Calculated properties

We ran LAK on tetragonal Sr2Zn3Cd5 (space group P-4m2, no. 115) and found that its electronic DOS in a window of about ±0.2 eV centered on the Fermi energy is 0.493 states/eV per atom.

We ran DFT-PBEsol on tetragonal Ir8Ni (space group I4/mmm, no. 139) (at 5 GPa) and found that its electronic DOS in a window of about ±0.2 eV centered on the Fermi energy is 1.066 states/eV per atom.